DFT results

crystal, symmetry, case, method, remark, result
vacuum-separated HfO₂ (110) slab containing 6 cation planes and constructed from the tetragonal structure (space group P42/nmc), -, "indexed using lattice parameters 3.6, 3.6 and 5.2 Å, applied biaxial strain of -3%, nothing adsorbed", r2SCAN+rVV10, not checked against measurements, "tension-positive in-plane stress of the strain-matched bulk in the direction of the 4.89 Å cell edge -19.20 GPa; normal stress in the film plane at 90° to the 4.89 Å cell edge for bulk material under identical strain (compression negative) -14.87 GPa; in-plane shear stress along the 4.89 Å cell axis (absolute value, bulk reference at the same strain) 0.00 GPa"
the gas-phase dissociative ionization e⁻ + Mo(SiH3)F5 → MoF5 + SiH3⁺ + 2 e⁻, -, -, ωB97M-V//ωB97X-D3(BJ), not checked against measurements, thermodynamic threshold energy at 0 K 8.95 eV
the reaction CH2NH2* → CH2NH* + H* on Ru(10-11), -, -, harmonic transition-state theory on optB88-vdW//rev-vdW-DF2, the same calculation in rev-vdW-DF2 missed its lab check on barriers, "log10 of the forward rate constant in s⁻¹ at 200 °C 5.6; log10 of the forward rate constant in s⁻¹ at 300 °C 6.8; log10 of the forward rate constant in s⁻¹ at 400 °C 7.7; 300 °C reverse rate constant per site at unit coverages, log10(k/s⁻¹) 0.9"
a-InGaZnO₄ (cooling rate 3 K/ps), -, "O atom (neighbours Ga at 1.90 Å (which has 4 O), In at 2.20 Å (7 O), In at 2.21 Å (6 O), In at 2.57 Å (6 O); 3.27 Å from the defect) at an O vacancy (charge 0; the missing O was bonded to 2 Ga and 1 Zn; nearest metals Ga at 1.4 Å, Zn at 1.4 Å, Ga at 2.1 Å, Zn at 3.5 Å and Zn at 3.6 Å), broadening of 1 eV, energy axis shifted so the ZnO peak matches experiment", r2SCAN with a full core hole, such values missed their lab check; a learned potential made the glass, O K-edge absorption onset at a cross section of 0.25 Mb 531.80 eV; O K-edge XAS centroid (528–548 eV) 538.12 eV; energy of the 1st of 4 peaks in the oxygen K-edge X-ray absorption spectrum 533.1 eV; absorption peak position E_peak at the O K edge (peak 2 of 4) 536.8 eV; O K-edge XAS peak energy E_peak (3rd of 4) 538.5 eV; oxygen K-edge absorption peak energy (4th of 4 peaks) 543.2 eV
dimerized Si(100)-(2×1) with one terminal Si-H bond per dimer atom, -, "etch step (*Si)SiH3 → *SiH + SiH2(g) (SiH2 leaving; once the site has reacted with 2 H2), 1.18 nm² slab model", HSE06-D3(BJ)//r2SCAN+rVV10, r2SCAN+rVV10 missed its lab check on barriers; a lower path may exist; the products lie above the transition state; the saddle covers only part of the step, "kinetic barrier 1.71 eV; overall energy barrier (largest increase from any state to a subsequent one, including desorption) 2.87 eV"
reaction Pt(CH3)2(Cp)* → Pt(CH3)(Cp)* + CH3* on Si-terminated PtSi(011) (axes b < a < c), -, -, rev-vdW-DF2, "this method missed its lab check; the barrier may be far too high, as the path may not begin at the reactant's lowest pose", barrier height from the adsorbed reactant to the transition state 0.75 eV
"methylated amorphous SiO2 (a model of SiOCH), with 2.8 Si-CH3 and 1.4 OH per nm²", -, "reaction [CHO2]* + Ru(EtCp)2 → EtCp* + [CHO2]Ru(EtCp) (Ru(EtCp)2 = bis(ethylcyclopentadienyl)ruthenium) at a full inhibitor layer of HCOOH (bound by HCOOH + OH* → CHO2* + H2O; 1.4 per nm²), less one molecule per cell,, 1.45 nm² cell, gas at 10 Pa", transition-state theory on rev-vdW-DF2//r2SCAN+rVV10, "not checked against measurements; from a constrained structure, not a true saddle; one patch of a glass that a learned potential made; the slab may have a lower form; with estimated vibrations", "log10(r_net / s⁻¹) per site at 150 °C, competing reactions neglected -34.5; log10(r_net / s⁻¹) per site at 250 °C, competing reactions neglected -28.2; log10(r_net / s⁻¹) per site at 350 °C, competing reactions neglected -23.8"
"hydroxylated α-Al2O3(0001), with 15.3 bridging OH per nm²", -, "reaction O-H* + AlMe2(OiPr) → O-AlMe2* + iPrOH (first ligand exchange), lateral cell size 1.37 nm²", HSE06-D3(BJ)//r2SCAN+rVV10, not checked against measurements, "ΔE_ads of the pre-reaction complex (negative when bound) -2.33 eV; reaction energy from separated reactants to separated products -0.80 eV; ΔE from infinitely separated reactants to infinitely separated products for the best of the sites tested -1.25 eV; energy of reaction with all products still adsorbed, relative to the isolated reactants -2.09 eV; desorption energy of the gas-phase product 1.29 eV"
SiC, "F-43m, #216", "primary knock-on carbon atom, 22.6 eV PKA bonded to 4 Si, 184-atom supercell, 0 K, recoil along [1 0.08 0.09], 55° from the direction to a bonded neighbor, impact parameter 0.5 Å relative to the C atom 4.3 Å ahead, single trajectory", r2SCAN molecular dynamics, -, excess potential energy over the defect-free crystal at t = 270.63 fs 15.42 eV
InPd₂, "Pnma, #62", "DFT-r2SCAN optimised structure, b_0 < a_0 < c_0", DFT-PBEsol, -, "ρ₀λ product along a (constant mean free path approximation) 24.0 ×10⁻¹⁶ Ω m²; product of bulk resistivity and electron mean free path for current along b, with constant mean free path 11.3 ×10⁻¹⁶ Ω m²; c-axis ρ₀λ figure of merit in the constant-mean-free-path approximation 10.1 ×10⁻¹⁶ Ω m²; ρ_0λ from the directionally averaged conductivity in the constant-mean-free-path approximation 13.1 ×10⁻¹⁶ Ω m²"
zinc-blende SiGe, F-43m, "Hg on Si's site, an ordered alloy, in its lowest form at each charge", DD-r2SCAN, not checked against measurements, "P_min (q = -1, E_F at VBM), lowest principal value of the elastic dipole tensor P_ij (P > 0 for expansion) 0.7 eV; elastic dipole tensor, middle principal component, q = -1, E_F at VBM, positive if the defect expands the lattice 8.5 eV; largest principal elastic dipole component, q = -1, Fermi level referenced to and set at the VBM (positive sign for lattice dilation) 8.5 eV"
a single Cu adatom at an A step (with a square microfacet) of Co(0001), -, -, r2SCAN+rVV10, -, "adsorption energy difference between the foot of the step and the terrace (step minus terrace, negative if the step is favored) -0.560 eV"
pair of neutral H and B atoms in vacuum, -, "lowest potential curve found, separated-atom asymptote set to zero", scalar-relativistic ωB97M-V, not checked against measurements, pair potential V(r) at r = 0.25 Å 112.0 eV; pair potential V(r) at r = 0.3 Å 80.10 eV; pair potential V(r) at r = 0.35 Å 58.20 eV; pair potential V(r) at r = 0.4 Å 42.48 eV; pair potential V(r) at r = 0.45 Å 30.91 eV; pair potential V(r) at r = 0.5 Å 22.27 eV
"clean NiSi(010) (Pnma setting, b the shortest axis)", -, "Cl atom (bonded to B, and to Ni of the surface) of intact adsorbed BCl3, adsorbate coverage of 0.89 per nm²", RPBE ΔSCF on r2SCAN+rVV10 geometries, "not checked against measurements; the thin slab distorts; the surface is metastable, as it has a lower form; at best metastable, as a reacted form is lower", "BE(Cl 2p3/2) + Φ(adsorbate-free surface) − BE(Cl 2p3/2, Cl bonded to B in BCl₃ gas) -2.99 eV"
ZrHfO₄, "P-1, #2", "La atom occupying a Hf lattice site, alloy with an ordered atomic arrangement", DFT-HSE06, -, "d_min(La–O), q = +1 2.23 Å; off-center displacement of La (charge state +1) 0.22 Å; d_min(La–O), q = -1 2.24 Å; off-center displacement of La (charge state -1) 0.12 Å"
gaseous Si2Br6, -, name: hexabromodisilane, ωB97X-D3(BJ), -, length of the Si–Br bond 2.188 Å; separation between the silicon atoms 2.303 Å
bcc W Σ57 (871)[-111] symmetric tilt grain boundary, -, -, DFT-r2SCAN, not checked against measurements, "work of separation, W_sep 5.31 J/m²"
pristine Mo(110), -, "full inhibitor layer of 1-hexyne (bound by BuCCH → C6H9* + ½ H2), 1.54 nm² supercell, coverage of 5.9 molecules/nm²", r2SCAN+rVV10, -, electron work function 3.49 eV
pristine Cu(111), -, "reaction MoCl5 → MoCl4* + Cl* at a full inhibitor layer of butylphosphonic acid (bound by BuPO3H2 → PC4H10O3* + ½ H2; 5.4 per nm²), less one molecule per cell,, slab cell with a surface area of 1.48 nm²", optB88-vdW//r2SCAN+rVV10, "not checked against measurements; from a constrained structure, not a true saddle; the inhibitors move aside, over an unknown barrier; the reference layer relaxed to a lower form; the top may be a constrained point on the way into the layer", "transition-state energy relative to the separated reactants 0.15 eV; shift of the transition-state energy by the inhibitor, inhibited less uninhibited surface, each at its best site 2.59 eV"
amorphous In-Ga-O with In:Ga = 1:5, -, "In atom (bonded to 6 O; 3.96 Å from the defect) at an O vacancy (charge +2; the missing O was bonded to 2 In and 2 Ga; nearest metals Ga at 2.0 Å, In at 2.4 Å, In at 3.0 Å, Ga at 3.1 Å and In at 3.3 Å)", LAK on r2SCAN geometries, "such values missed their lab check, which had only other elements; a learned potential made the glass; includes a lasting rearrangement of the glass", ¹¹⁵In NQCC (C_Q) 168 MHz
reaction Co(CH2CHCH2)(CO)3(g) + 2 SiH4(g) → CoSi2(s) + 3/4 CH3CHCH2(g) + 3/8 C2H4(g) + 3 CO(g) + 7/2 H2(g), -, -, ωB97M(2) with measured sublimation enthalpies and rev-vdW-DF2's formation energy of the solid, the same calculation in ωB97M-V missed its lab check, Δ_rH(298 K) 1.71 eV
gaseous Ge(NCO)4⁺, -, "doublet, cation of: tetrakis(isocyanato)germane", ωB97X-D3(BJ), -, Ge partial atomic charge (Hirshfeld) 0.74 e; least positive Hirshfeld charge on one isocyanato ligand -0.05 e; most positive Hirshfeld charge on one isocyanato ligand 0.18 e; Hirshfeld spin density on Ge 0.01; lowest Hirshfeld spin population on one isocyanato ligand 0.00; highest Hirshfeld spin population on one isocyanato ligand 0.50
oxygen vacancy (V_O) close to the interface between amorphous Al₂O₃ and amorphous SiO₂, -, "at a depth of 4.1 Å in amorphous Al₂O₃ from interface 2, 3-fold coordinated by Al", TASK, one site in one model; includes a wider rearrangement of the stack; the carrier is trapped on other atoms nearby; not converged with the cell's size; an unsure charge correction; a lower structure may be missing; the same calculation in HSE06 missed its lab check, U_eff = E(q+1) + E(q−1) − 2E(q) at q = +1 1.03 eV
"SiBCN (amorphous, 8 at% H, model formula Si₂₈B₂₄N₅₄C₈H₁₀)", -, "one CO2 molecule, at one cell's bottleneck, in a ring of 7 Si, 4 B, 1 C and 10 N atoms, centred 2.17 Å from the nearest atom of the undisturbed glass, closest contact O to H 2.05 Å, at the transition state", r2SCAN+rVV10, "the glass is a bond-switching model; for the intact gas, which may also react with the glass", q_Bader(molecule) -0.07 e; maximum intramolecular bond length d_max 1.169 Å; maximum displacement magnitude among the glass matrix atoms 0.37 Å; glass strain energy 0.27 eV